DFT results

[DFT (PBE)] KHf2N3 [I4/mmm]: density-of-states mass of the holes = 1.234 mₑ, holes' distance to the next band at their edge = 0.00 eV
[r2SCAN meta-GGA] YCuS2 [P3m1]: density-of-states mass of the holes = 1.287 mₑ, holes' distance to the next band at their edge = 0.00 eV
[r²SCAN+rVV10] K2PdO2 [Immm]: density-of-states mass of the holes = 7.55 mₑ, holes' distance to the next band at their edge = 1.18 eV, holes' least distance to the next band, among the states near their edge = 0.75 eV, distance from the holes' edge to the other spin's = 0.00 eV
[r2SCAN meta-GGA] ScGeTe3 [R-3]: density-of-states mass of the holes = 1.56 mₑ, holes' distance to the next band at their edge = 0.00 eV, holes' least distance to the next band, among the states near their edge = 0.00 eV, complexity factor of the electrons = 9.0
[r2SCAN meta-GGA] InSCl [R-3m]: density-of-states mass of the holes = 3.80 mₑ, holes' distance to the next band at their edge = 0.00 eV, holes' least distance to the next band, among the states near their edge = 0.00 eV
[r2SCAN meta-GGA] GaGeS [R-3m]: density-of-states mass of the holes = 1.55 mₑ, holes' distance to the next band at their edge = 0.00 eV, holes' least distance to the next band, among the states near their edge = 0.00 eV, mean electron mass within the layers = 0.17 mₑ
[r²SCAN+rVV10] NaSbSe2 [C2/c]: density-of-states mass of the holes = 0.331 mₑ, holes' distance to the next band at their edge = 0.75 eV, mean mass of the heavier carrier = 0.29 mₑ
[r²SCAN+rVV10] LiSi6S [R-3m]: density-of-states mass of the holes = 0.95 mₑ
[r2SCAN meta-GGA] LuCuSeS [P3m1]: density-of-states mass of the holes = 0.968 mₑ, holes' distance to the next band at their edge = 0.00 eV
[r2SCAN meta-GGA] CuScS2 [P3m1]: density-of-states mass of the holes = 1.33 mₑ, holes' distance to the next band at their edge = 0.00 eV
[DFT (PBE)] Li2PbO2 [Fdd2]: density-of-states mass of the holes = 3.721 mₑ, holes' distance to the next band at their edge = 1.38 eV
[r2SCAN meta-GGA] NaTl2ScCl6 [Fm-3m]: density-of-states mass of the holes = 9.376 mₑ, holes' distance to the next band at their edge = 0.22 eV, ratio of the heavier carrier's mean mass to the lighter one's = 1.85, mean mass of the heavier carrier = 3.82 mₑ
[DFT (PBE)] HgSi2O4 [Imma]: density-of-states mass of the holes = 3.49 mₑ, holes' distance to the next band at their edge = 2.40 eV, holes' least distance to the next band, among the states near their edge = 2.03 eV
[r²SCAN+rVV10] CsYTe2 [P3m1]: density-of-states mass of the holes = 1.63 mₑ, holes' distance to the next band at their edge = 0.00 eV, holes' least distance to the next band, among the states near their edge = 0.00 eV